crystal & space group & case & method & remark & result \\
\hline
gaseous CCl & - & name: chloromethylidyne radical & ωB97M-V without VV10//ωB97X-D3(BJ) & - & permanent dipole moment (PDM) 1.52 D \\
splitting of CH3NCH* into CH3N* and CH* on the Al3Ti(110) surface with aluminum as the outermost layer & - & - & rev-vdW-DF2 & this method missed its lab check & ETS − EIS, with the adsorbed reactant as initial state 0.56 eV \\
anatase polymorph of TiO2 with 1 La and 1 V incorporated substitutionally at Ti sites for every 8 formula units & - & lowest arrangement found, stress-free, space group P1, the ideal anatase cell's axes a ≤ b, single domain at 0 K and fixed strain & DFT-PBEsol & the same calculation in r2SCAN+rVV10 missed its lab check; a very soft mode makes the permittivity uncertain along one axis; functionals disagree over twofold along one direction; functionals give different space groups; the cell is polar, so this may be a frozen ferroelectric's response & Tr(ε_static)/3 126; εs along a 34.9; static εr along b 320; εc(0) 24.2 \\
isolated neutral Pd–Bi atom pair & - & lowest electronic state found & scalar-relativistic r2SCAN & - & energy of the HOMO with the atoms 0.9 Å apart -5.13 eV; energy of the HOMO with the atoms 1 Å apart -6.25 eV; energy of the HOMO with the atoms 1.1 Å apart -5.85 eV; energy of the HOMO with the atoms 1.2 Å apart -4.80 eV; energy of the HOMO with the atoms 1.3 Å apart -4.68 eV; energy of the HOMO with the atoms 1.4 Å apart -5.04 eV \\
NH2/NH-terminated β-Si3N4(0001) with 6.0 NH2 nm⁻² and 6.0 NH nm⁻² & - & C atom (in C2H4O; bonded to H, O and C, and to N of the surface) of reacted MeCHO (turned into C2H6NO (with NH2 from the slab, on Si)), coverage 0.67 per nm² & PBEsol ΔSCF on r2SCAN+rVV10 geometries & its lab check passed, but had no case like this; other products may be lower & EB(C 1s) (adsorbate-free surface E_vac = 0, calibrated to one experimental line) 291.06 eV \\
gas-phase dissociative ionization e⁻ + In(MeCp)Me → InMe⁺ + MeCp + 2 e⁻ & - & - & ωB97M-V//ωB97X-D3(BJ) & not checked against measurements & thermochemical threshold Eth(0 K) 8.48 eV \\
the asymmetric 27.8° grain boundary (2 -8 7)/(-10 4 1) (Σ13) in fluorite NiSi2 & - & - & DFT (r2SCAN) & - & largest interstitial site radius, center to nearest nucleus 2.41 Å \\
Ni2Al3 & P-3m1, No. 164 & oxygen diffusing interstitially & PBEsol on rescaled r2SCAN geometries & not checked against measurements; a lower path may have been missed; reaching this path from the most stable site may cost more & migration energy Em within the (001) plane excluding ZPE 0.84 eV; energy barrier to diffusion parallel to the (001) plane with zero-point vibrational energy from r2SCAN 0.84 eV \\
AlN(10-10) with one NH2 on each surface Al atom and one H on each surface N atom & - & Hf atom (in Cl3Hf; bonded to 3 Cl, and to 2 N of the surface) of the adsorbed product of the step N-H* + HfCl4 → N-HfCl3* + HCl, coverage 1.08 per nm² & PBEsol ΔSCF on r2SCAN+rVV10 geometries & not checked against measurements; the product may have lower forms; less sure for a transition metal in a compound & ΔEB(Hf 4f7/2) relative to Hf bound to 4 Cl in HfCl4(g) -3.73 eV \\
AlH2Cl* → AlHCl* + H* on Al/Co-terminated CoAl(110) & - & - & r2SCAN+rVV10//rev-vdW-DF2 & the same calculation in rev-vdW-DF2 missed its lab check; the slab's lower magnetic state isn't used & ETS − EIS, with the adsorbed reactant as initial state 0.01 eV; transition-state energy relative to the gas-phase reactant -4.06 eV \\
Co (0001), bare & - & bis(ethylcyclopentadienyl)ruthenium adsorbed on a full inhibitor layer of acetylacetone (enol) (bound by Hacac → C5H7O2* + ½ H2; 2.7 per nm²), 1.47 nm² cell, gas at 10 Pa & transition-state theory on rev-vdW-DF2//r2SCAN+rVV10 & not checked against measurements; with estimated vibrations & base-10 logarithm of the equilibrium fractional coverage of the intact adsorbate at 250 °C, without reactions -8.8 \\
B4 ZnO & - & carbon dopant on an oxygen site (CO), in its lowest form at each charge & DD-r2SCAN & not checked against measurements & charge-state -1 relaxation volume, Fermi level pinned to the valence band edge 2.8 Å³; trace of the relaxation volume tensor for q = -1, EF at the CBM 0.3 Å³; rate of change of the formation energy with equibiaxial tensile strain in (001), charge -1, Fermi level at the top of the valence band -23 meV/%; strain derivative of the defect formation energy for uniaxial stress along [100] (tensile strain positive), charge state -1, EF at the VBM, minimum over defect orientations -28 meV/%; maximum strain derivative of the defect formation energy over orientations, uniaxial tension along [100], charge state -1, Fermi level at the VBM 4 meV/% \\
gaseous SiI(NMe2)3 & - & name: tris(dimethylamino)iodosilane & binary-encounter-Bethe (BEB) theory on Hartree-Fock orbitals with an ωB97M-V threshold & not checked against measurements & electron-impact ionization rate constant (Maxwellian EEDF, Te = 2 eV) 1.6e-15 m³/s; electron-impact ionization rate constant (Maxwellian EEDF, Te = 3 eV) 9.8e-15 m³/s; electron-impact ionization rate constant (Maxwellian EEDF, Te = 5 eV) 5.1e-14 m³/s; electron-impact ionization rate constant (Maxwellian EEDF, Te = 10 eV) 2.4e-13 m³/s \\
gaseous PtCl & - & name: platinum monochloride & ωB97M-V//ωB97X-D3(BJ) & not checked against measurements; includes a large, rough spin-orbit shift & IP_ad 9.57 eV \\
the reaction Ir(acac)(CO)2* + H* → Ir(CO)2* + Hacac* on Ir(111) & - & Hacac: acetylacetone (enol), acac: acetylacetonate & harmonic transition-state theory on optB88-vdW//rev-vdW-DF2 & the same calculation in rev-vdW-DF2 missed its lab check on barriers; the saddle is only one stage's, and another may be higher; DFT didn't follow the whole path; the saddle is mainly another motion than the bond's breaking & log₁₀(k1/s⁻¹), forward step, per site with θ = 1 for each adsorbed reactant, T = 200 °C -4.9; log₁₀(k1/s⁻¹), forward step, per site with θ = 1 for each adsorbed reactant, T = 300 °C -1.9; log₁₀(k1/s⁻¹), forward step, per site with θ = 1 for each adsorbed reactant, T = 400 °C 0.3; log10 of the backward rate constant in site⁻¹ s⁻¹ at 300 °C and unit coverages 3.9 \\
gaseous SiMe2(SiMe3)⁻ & - & singlet, anion of: dimethyl(trimethylsilyl)silicon & ωB97X-D3(BJ) & - & ZPVE 5.004 eV \\
W (110), bare & - & trichloro(cyclopentadienyl)hafnium adsorbed on a full inhibitor layer of bis(dimethylamino)dimethylsilane (bound by SiMe2(NMe2)2 → SiC4H12N* + C2H6N*; 1.3 per nm²), less one molecule per cell,, 1.48 nm² cell & transition-state theory on optB88-vdW//r2SCAN+rVV10 & not checked against measurements; the inhibitors move aside, over an unknown barrier; with estimated vibrations & activation energy for molecular desorption from the Arrhenius equation at 250 °C 1.86 eV; log10 of the molecular desorption rate constant in s⁻¹ at 150 °C -3.6; log10 of the molecular desorption rate constant in s⁻¹ at 250 °C 0.7; log10 of the molecular desorption rate constant in s⁻¹ at 350 °C 3.6 \\
B-doped wurtzite Al0.67Sc0.33N with B on 4.17% of cation sites & - & stress-free, one quasi-random Al30Sc16B2N48 cell & hybrid DFT (HSE06) & the same calculation in r2SCAN+rVV10 missed its lab check & kt^2 23.3 % \\
clean (-111) surface of monoclinic HfO2 & - & one impact of a neutral 50 eV Ne atom, incident along the normal, aimed at a point 0.1 Å from the highest Hf atom, on a line that passes 1.69 Å from O at the top and 0.10 Å from Hf 0.9 Å below the top, slab at 0 K & DFT (r2SCAN) & not checked against measurements; the pseudopotentials make the closest collision's repulsion too high; one trajectory, not a mean; too near zero to tell its sign & reaction energy for initial slab + free projectile → relaxed slab + outgoing species at rest 0.11 eV \\
Ru(0001) slab with an ordered (2×2) overlayer of O adatoms in threefold hcp positions (¼ monolayer) & - & surface Ru atom (bonded to 9 Ru, and to Cl of the adsorbate; 1.2 Å below the adsorbate-free surface's top heavy atom) beside intact adsorbed AlCl3, coverage 0.99 per nm² & RPBE ΔSCF on r2SCAN+rVV10 geometries & its lab check passed, but had no case like this & Ru 3d5/2 XPS peak position on a Fermi-referenced binding-energy scale calibrated with one measured line 279.69 eV; Ru 3d5/2 CLS relative to the substrate component -0.31 eV \\
(0001) surface of α-quartz (SiO2) with 9.7 geminal silanol groups per nm² & - & F atom (bonded to Si of the surface) of reacted F2 (split into FHO (with OH from the slab, with no bond to the surface) and F (on Si)), coverage 0.70 per nm² & PBEsol ΔSCF on r2SCAN+rVV10 geometries & its lab check passed, but had no case like this; other products may be lower & EB(F 1s) (adsorbate-free surface E_vac = 0, calibrated to one experimental line) 692.52 eV \\
one Hf atom on unsupported monolayer 1H-MoS2 with a 21.8° tilt boundary of pentagon-heptagon pairs, Mo-Mo bonded & - & - & HSE06+rVV10 on r2SCAN+rVV10 geometries & not checked against measurements; leaving the opening costs more & cross-layer diffusion barrier starting at the landing site 1.34 eV \\
non-crystalline Al3O3N & - & one H2O molecule, at one cell's lowest site, centred 2.11 Å from the nearest atom of the undisturbed glass, closest contact H to O 1.58 Å & rev-vdW-DF2 on r2SCAN+rVV10 geometries & not checked against measurements; a learned potential made the glass; for the intact gas, which may also react with the glass & ΔE_sol (free gas → dissolved state, negative if exothermic) 0.01 eV \\
RhCl(CO) adsorbed on Cl-precovered Rh(111) with 3.0 Cl atoms per nm² & - & 1.01 nm² cell & rev-vdW-DF2 & - & net QTAIM charge on the adsorbate -0.41 e; ΔΦ (after minus before adsorption) 0.17 eV; highest-frequency harmonic mode of the adsorbate 1813 1/cm \\